When wadeite-type K2HfSi3O9 is calculated with r2SCAN shifted to the HSE06 gap, the onset of direct absorption at 1 per μm is 7.54 eV, the calculated onset above band gap is 0.87 eV, the onset of direct absorption at 10 per μm is 7.79 eV, the direct absorption at 589 nm is 0.00 per μm and the efficiency of an ideal solar cell 0.5 μm thick by direct absorption is 0.0 %. When BaMnTeO6 (P312) is calculated with r2SCAN+U shifted to the HSE06 gap, the onset of direct absorption at 1 per μm is 4.22 eV, the calculated onset above band gap is 0.01 eV, the onset of direct absorption at 10 per μm is 4.39 eV, the direct absorption at 589 nm is 0.00 per μm and the efficiency of an ideal solar cell 0.5 μm thick by direct absorption is 0.0 %. We ran r2SCAN shifted to the HSE06 gap on K2Na4Ge2O7 (P2_1) and found that its onset of direct absorption at 1 per μm is 5.14 eV, its calculated onset above band gap is 0.27 eV, its onset of direct absorption at 10 per μm is 5.73 eV, its direct absorption at 589 nm is 0.00 per μm and its efficiency of an ideal solar cell 0.5 μm thick by direct absorption is 0.0 %. We ran r2SCAN shifted to the HSE06 gap on Sr2AgCuF8 (P-1) and found that its onset of direct absorption at 1 per μm is 3.63 eV, its calculated onset above band gap is 0.55 eV, its onset of direct absorption at 10 per μm is 5.55 eV, its direct absorption at 589 nm is 0.00 per μm and its efficiency of an ideal solar cell 0.5 μm thick by direct absorption is 0.2 %. When CsTlZnF4 (P21/m) is calculated with r2SCAN shifted to the HSE06 gap, the onset of direct absorption at 1 per μm is 4.75 eV, the calculated onset above band gap is 0.07 eV, the onset of direct absorption at 10 per μm is 4.95 eV, the direct absorption at 589 nm is 0.00 per μm and the efficiency of an ideal solar cell 0.5 μm thick by direct absorption is 0.0 %. When Ag2CdCl4 (I-42m) is calculated with r2SCAN+rVV10 shifted to the HSE06 gap, the onset of direct absorption at 1 per μm is 3.27 eV, the calculated onset above band gap is 0.03 eV, the onset of direct absorption at 10 per μm is 5.25 eV, the direct absorption at 589 nm is 0.00 per μm and the efficiency of an ideal solar cell 0.5 μm thick by direct absorption is 2.3 %. We ran r2SCAN shifted to the HSE06 gap on LiScSnF6 (P312) and found that its onset of direct absorption at 1 per μm is 5.84 eV, its calculated onset above band gap is 0.16 eV, its onset of direct absorption at 10 per μm is 5.85 eV, its direct absorption at 589 nm is 0.00 per μm and its efficiency of an ideal solar cell 0.5 μm thick by direct absorption is 0.0 %. We ran r2SCAN shifted to the HSE06 gap with spin–orbit coupling on CsNaPtF6 (P312) and found that its onset of direct absorption at 1 per μm is 5.49 eV, its calculated onset above band gap is 0.72 eV, its onset of direct absorption at 10 per μm is 7.66 eV, its direct absorption at 589 nm is 0.00 per μm and its efficiency of an ideal solar cell 0.5 μm thick by direct absorption is 0.0 %. When RbPbBiBr6 (P-31c) is calculated with r2SCAN shifted to the HSE06 gap with spin–orbit coupling, the onset of direct absorption at 1 per μm is 3.05 eV, the calculated onset above band gap is 0.10 eV, the onset of direct absorption at 10 per μm is 3.25 eV, the direct absorption at 589 nm is 0.00 per μm and the efficiency of an ideal solar cell 0.5 μm thick by direct absorption is 4.1 %. When Ba2SrNpO6 (P21/c) is calculated with r2SCAN shifted to the HSE06 gap, the onset of direct absorption at 1 per μm is 5.26 eV, the calculated onset above band gap is 0.89 eV, the onset of direct absorption at 10 per μm is 5.40 eV, the direct absorption at 589 nm is 0.00 per μm and the efficiency of an ideal solar cell 0.5 μm thick by direct absorption is 0.0 %. We ran r2SCAN shifted to the HSE06 gap on Sr2EuPaO6 (C2/m) and found that its onset of direct absorption at 1 per μm is 3.51 eV, its calculated onset above band gap is 0.12 eV, its onset of direct absorption at 10 per μm is 3.66 eV, its direct absorption at 589 nm is 0.00 per μm and its efficiency of an ideal solar cell 0.5 μm thick by direct absorption is 1.1 %. When LaScGeO5 (C2/c) is calculated with r2SCAN shifted to the HSE06 gap, the onset of direct absorption at 1 per μm is 5.85 eV, the calculated onset above band gap is 0.17 eV, the onset of direct absorption at 10 per μm is 6.50 eV, the direct absorption at 589 nm is 0.00 per μm and the efficiency of an ideal solar cell 0.5 μm thick by direct absorption is 0.0 %. When C8H16N6NiO4 (P2_1/c) is calculated with r2SCAN+rVV10 shifted to the HSE06 gap, the onset of direct absorption at 1 per μm is 5.14 eV, the calculated onset above band gap is 0.56 eV, the onset of direct absorption at 10 per μm is 6.05 eV, the direct absorption at 589 nm is 0.00 per μm and the efficiency of an ideal solar cell 0.5 μm thick by direct absorption is 0.0 %. When Yb2Te2S2O13 (P-1) is calculated with r2SCAN shifted to the HSE06 gap, the onset of direct absorption at 1 per μm is 4.30 eV, the calculated onset above band gap is 0.00 eV, the onset of direct absorption at 10 per μm is 7.84 eV, the direct absorption at 589 nm is 0.00 per μm and the efficiency of an ideal solar cell 0.5 μm thick by direct absorption is 0.0 %. When Co4(C2O4)(PO4)2·2H2O (P21/c) is calculated with r2SCAN+U+rVV10 shifted to the HSE06 gap, the onset of direct absorption at 1 per μm is 4.38 eV, the calculated onset above band gap is 0.12 eV, the onset of direct absorption at 10 per μm is 5.66 eV, the direct absorption at 589 nm is 0.00 per μm and the efficiency of an ideal solar cell 0.5 μm thick by direct absorption is 0.0 %. We ran r2SCAN shifted to the HSE06 gap on SrTiO3 (P4mm) and found that its onset of direct absorption at 1 per μm is 3.84 eV, its calculated onset above band gap is 0.49 eV, its onset of direct absorption at 10 per μm is 4.16 eV, its direct absorption at 589 nm is 0.00 per μm and its efficiency of an ideal solar cell 0.5 μm thick by direct absorption is 0.2 %. When LiSr2SiO4F (P2_1/m) is calculated with r2SCAN shifted to the HSE06 gap, the onset of direct absorption at 1 per μm is 7.43 eV, the calculated onset above band gap is 0.70 eV, the onset of direct absorption at 10 per μm is 7.87 eV, the direct absorption at 589 nm is 0.00 per μm and the efficiency of an ideal solar cell 0.5 μm thick by direct absorption is 0.0 %. We ran r2SCAN shifted to the HSE06 gap on Rb3Pa2UN6 (C2/m) and found that its onset of direct absorption at 1 per μm is 2.99 eV, its calculated onset above band gap is 0.22 eV, its onset of direct absorption at 10 per μm is 4.54 eV, its direct absorption at 589 nm is 0.00 per μm and its efficiency of an ideal solar cell 0.5 μm thick by direct absorption is 3.9 %. When Hf(SeO3)2 (P2_1/c) is calculated with r2SCAN shifted to the HSE06 gap, the onset of direct absorption at 1 per μm is 5.92 eV, the calculated onset above band gap is 0.23 eV, the onset of direct absorption at 10 per μm is 6.06 eV, the direct absorption at 589 nm is 0.00 per μm and the efficiency of an ideal solar cell 0.5 μm thick by direct absorption is 0.0 %. We ran r2SCAN+rVV10 shifted to the HSE06 gap on Cs4CaBr6 (R-3c) and found that its onset of direct absorption at 1 per μm is 5.58 eV, its calculated onset above band gap is 0.03 eV, its onset of direct absorption at 10 per μm is 6.32 eV, its direct absorption at 589 nm is 0.00 per μm and its efficiency of an ideal solar cell 0.5 μm thick by direct absorption is 0.0 %. We ran r2SCAN+rVV10 shifted to the HSE06 gap on C15H17N5S2 (P-1) and found that its onset of direct absorption at 1 per μm is 2.98 eV, its calculated onset above band gap is 0.05 eV, its onset of direct absorption at 10 per μm is 3.65 eV, its direct absorption at 589 nm is 0.00 per μm and its efficiency of an ideal solar cell 0.5 μm thick by direct absorption is 4.0 %. When Rb3DyV2O8 (P-3m1) is calculated with r2SCAN shifted to the HSE06 gap (remark: 4f levels left out), the onset of direct absorption at 1 per μm is 5.10 eV, the calculated onset above band gap is 0.13 eV, the onset of direct absorption at 10 per μm is 5.39 eV, the direct absorption at 589 nm is 0.00 per μm and the efficiency of an ideal solar cell 0.5 μm thick by direct absorption is 0.0 %. We ran r2SCAN+rVV10 shifted to the HSE06 gap on ZnCl2·3H2O (P-1) and found that its onset of direct absorption at 1 per μm is 6.07 eV, its calculated onset above band gap is 0.13 eV, its onset of direct absorption at 10 per μm is 6.93 eV, its direct absorption at 589 nm is 0.00 per μm and its efficiency of an ideal solar cell 0.5 μm thick by direct absorption is 0.0 %. We ran r2SCAN+rVV10 shifted to the HSE06 gap on RbK2PbCl5 (Immm) and found that its onset of direct absorption at 1 per μm is 4.07 eV, its calculated onset above band gap is 0.09 eV, its onset of direct absorption at 10 per μm is 4.07 eV, its direct absorption at 589 nm is 0.00 per μm and its efficiency of an ideal solar cell 0.5 μm thick by direct absorption is 0.0 %. We ran r2SCAN+rVV10 shifted to the HSE06 gap on InPSe2S2 (P1) and found that its onset of direct absorption at 1 per μm is 3.14 eV, its calculated onset above band gap is 0.26 eV, its onset of direct absorption at 10 per μm is 3.44 eV, its direct absorption at 589 nm is 0.00 per μm and its efficiency of an ideal solar cell 0.5 μm thick by direct absorption is 2.9 %. When C3H5N3O8 (Cmc2_1) is calculated with r2SCAN+rVV10 shifted to the HSE06 gap, the onset of direct absorption at 1 per μm is 5.89 eV, the calculated onset above band gap is 0.32 eV, the onset of direct absorption at 10 per μm is 6.29 eV, the direct absorption at 589 nm is 0.00 per μm and the efficiency of an ideal solar cell 0.5 μm thick by direct absorption is 0.0 %. When Pb2Br3F (C2/m) is calculated with r2SCAN shifted to the HSE06 gap with spin–orbit coupling, the onset of direct absorption at 1 per μm is 3.26 eV, the calculated onset above band gap is 0.25 eV, the onset of direct absorption at 10 per μm is 3.68 eV, the direct absorption at 589 nm is 0.00 per μm and the efficiency of an ideal solar cell 0.5 μm thick by direct absorption is 2.6 %. We ran r2SCAN+U+rVV10 shifted to the HSE06 gap on Cs2MnCl2F2 (I4/mmm) and found that its onset of direct absorption at 1 per μm is 6.18 eV, its calculated onset above band gap is 0.39 eV, its onset of direct absorption at 10 per μm is 6.81 eV, its direct absorption at 589 nm is 0.00 per μm and its efficiency of an ideal solar cell 0.5 μm thick by direct absorption is 0.0 %. We ran r2SCAN+rVV10 shifted to the HSE06 gap on C12H9CoO4 (C2/c) and found that its onset of direct absorption at 1 per μm is 4.20 eV, its calculated onset above band gap is 0.10 eV, its onset of direct absorption at 10 per μm is 4.75 eV, its direct absorption at 589 nm is 0.00 per μm and its efficiency of an ideal solar cell 0.5 μm thick by direct absorption is 0.0 %. We ran r2SCAN shifted to the HSE06 gap on Zn2(BO3)(OH) (P21) and found that its onset of direct absorption at 1 per μm is 5.42 eV, its calculated onset above band gap is 0.44 eV, its onset of direct absorption at 10 per μm is 6.31 eV, its direct absorption at 589 nm is 0.00 per μm and its efficiency of an ideal solar cell 0.5 μm thick by direct absorption is 0.0 %. We ran r2SCAN+rVV10 shifted to the HSE06 gap on ZnAl2Br8 (C2/m) and found that its onset of direct absorption at 1 per μm is 4.79 eV, its calculated onset above band gap is 0.19 eV, its onset of direct absorption at 10 per μm is 5.03 eV, its direct absorption at 589 nm is 0.00 per μm and its efficiency of an ideal solar cell 0.5 μm thick by direct absorption is 0.0 %. When C8H4N2O2 (P2_1/c) is calculated with r2SCAN+rVV10 shifted to the HSE06 gap, the onset of direct absorption at 1 per μm is 4.00 eV, the calculated onset above band gap is 0.04 eV, the onset of direct absorption at 10 per μm is 4.11 eV, the direct absorption at 589 nm is 0.00 per μm and the efficiency of an ideal solar cell 0.5 μm thick by direct absorption is 0.0 %.